Calculated properties

LAK run on PtBaP (P213, no. 198), structure optimized with r2SCAN finished: specific Sharvin conductance, (001) plane = 0.136 ×10¹⁵ S/m², specific Sharvin conductance, (110) plane = 0.138 ×10¹⁵ S/m², specific Sharvin conductance, (111) plane = 0.140 ×10¹⁵ S/m²
PBEsol run on PbBa (Cmcm, no. 63), at the r2SCAN equilibrium geometry, lattice constants ordered c < a < b finished: specific Sharvin conductance, (001) plane = 0.191 ×10¹⁵ S/m², specific Sharvin conductance, (100) plane = 0.150 ×10¹⁵ S/m², specific Sharvin conductance, (010) plane = 0.0781 ×10¹⁵ S/m², specific Sharvin conductance, (110) plane = 0.146 ×10¹⁵ S/m², specific Sharvin conductance, (101) plane = 0.183 ×10¹⁵ S/m², specific Sharvin conductance, (011) plane = 0.182 ×10¹⁵ S/m²
PBEsol run on La3Ta2N6 (I4/mmm), r2SCAN structure finished: specific Sharvin conductance, (001) plane = 0.0449 ×10¹⁵ S/m², specific Sharvin conductance, (100) plane = 0.252 ×10¹⁵ S/m², specific Sharvin conductance, (110) plane = 0.269 ×10¹⁵ S/m², specific Sharvin conductance, (101) plane = 0.247 ×10¹⁵ S/m², specific Sharvin conductance, (111) plane = 0.266 ×10¹⁵ S/m²
r2SCAN+SOC run on D019 Ir3W, structure optimized with r2SCAN finished: specific Sharvin conductance, (0001) plane = 0.657 ×10¹⁵ S/m², specific Sharvin conductance, (10-10) plane = 0.602 ×10¹⁵ S/m², specific Sharvin conductance, (11-20) plane = 0.597 ×10¹⁵ S/m², specific Sharvin conductance, (10-11) plane = 0.699 ×10¹⁵ S/m²